formula  symmetry  case  functional  remark  dissolution energy of Y from bulk Y (Ru-rich) [eV]  dissolution energy of Y from bulk Y (Al-rich) [eV]
RuAl  Pm-3m  Y on Ru's site, rich limits set by the pure elements or spontaneous vacancies, ignoring other compounds  PBEsol on r²SCAN geometries  not checked against measurements  1.55  0.29